First-principles data

compound; case; method; shortest Si-H bond length [Å]; longest Si-H bond length [Å]; Si-N bond length [Å]
gaseous NSi2H6; name: disilylaminyl radical; ωB97X-D3(BJ); 1.482; 1.487; 1.728